| Crystal | Symmetry | System | Method | Remark | Result | experiment |
|---|---|---|---|---|---|---|
| CdZnSeTe | Pmm2 | - | LDA | - | volume 27 Å³/atom | - |
| MoS2Te2W | - | 2D sheet | HSE06 | doubtful | ionization potential 4.7 eV | - |
| AgCuLa2Sb4 | No. 115 | - | PBE | - | lattice constant a 4.411 Å; lattice constant c 10.74 Å; density 7.443 g/cm³; mean distance to the nearest neighbour 2.999 Å | - |
| IrNi3Ge2Si2 | Pm | +3% biaxial strain in the (001) plane, other dimensions held | MACE-MPA-0 (machine-learned potential) | - | energy relative to the unstrained cell 25.02 meV/atom; mean in-plane stress, positive in tension 9.052 GPa | - |
| HfCr3N4 | Cmmm | - | MACE-MPA-0 (machine-learned potential) | - | shear modulus (Hill average) 78.15 GPa; Young's modulus (Hill average) 208.4 GPa; Poisson's ratio (Hill average) 0.334; longitudinal speed of sound in a polycrystal 6.064 km/s; transverse speed of sound in a polycrystal 3.030 km/s; elastic Debye temperature 477.5 K | - |
| Ge3SeSn2Te4 | No. 8 | - | HSE06@PBE | - | theoretical band gap 0.3 eV | - |
| Ca2GaSn | No. 38 | - | PET-OMAD-S (machine-learned potential) | - | formation energy -0.6 eV/atom | - |
| Co4TiW | No. 216 | - | PBE | doubtful: it includes the strain energy of another functional's geometry | formation energy -0.1 eV/atom | - |
| Sb2B3N5 | R3m | at 10 GPa | PBE | - | density of states within about 0.2 eV of the Fermi level 0.235 states/eV per atom | - |
| Br2K5N | No. 123 | using the K5NI2 cell parameters | PBE | - | mean distance to the nearest neighbour 3.241 Å; mean distance from the Br site to its 9 nearest neighbours 3.865 Å | - |
| CaNi5SrZn5 | No. 35 | -3% uniaxial strain parallel to [100] | PBE | - | density of states within about 0.4 eV of the Fermi level 0.566 states/eV per atom; energy relative to the unstrained cell 5.001 meV/atom; uniaxial stress, positive in tension -3.222 GPa | - |
| PrMnAl2Sn2 | Cmcm | - | PBE | - | lattice constant a 4.443 Å; lattice constant b 17.64 Å; lattice constant c 6.744 Å | - |
| GaBP2 | P3m1 | - | PBE | - | formation energy -0.1 eV/atom | - |
| C7PbSi4 | No. 174 | +1.5% uniaxial strain parallel to [1-100] | LDA | doubtful: the gap is so narrow that the bands may be crossed or inverted | theoretical band gap 0.1 eV | - |
| gallium monoselenide | - | 2D sheet, uniaxial strain of -3% in the sheet plane, transverse to the shortest primitive vector | r²SCAN+D3(BJ)-ATM | - | energy relative to the unstrained cell 6.968 meV/atom; uniaxial stress, positive in tension -2.463 N/m | - |
| cobalt gallate | No. 227 | - | PBE | - | theoretical band gap 0.8 eV | optical gap = 3.55 eV (spinel, single crystal, ellipsometry) |